PBEsol predicts that Ca(PF6)Cl (P-1) has an energy of Ce³⁺'s relaxed 5d level of 4.15 eV.